crystal; case; functional; remark; result
hydroxylated low-cristobalite SiO2(101) with 4.9 non-geminal silanols per nm²; "etch step (*NH)2(*O)SiF + H2O(g) → (*NH)(*O)SiF(OH) + *NH2 (H2O breaking the Si-N back bond; NH in place of two of the site's O neighbours), simulation cell with a 1.63 nm² cross-section parallel to the surface"; HSE06-D3(BJ)//r2SCAN+rVV10; r2SCAN+rVV10 missed its lab check on barriers; "activation barrier (from the adsorbed state) 1.47 eV; transition-state energy (relative to the separated reactants) 0.83 eV; reverse barrier (from an intermediate) 0.89 eV"
Si(100)-(2×1), with one H on each dimer atom; "etch step (*O)(*Si)(*SiH)SiH + F2(g) → (*O)(*Si)SiHF + *SiHF (F2 breaking the Si-Si dimer bond; O inserted in one of its back bonds), 1.18 nm² cell"; r2SCAN+rVV10; "this method missed its lab check on barriers; a lower path may exist; no saddle was found"; activation barrier (from the start of the path) 0.00 eV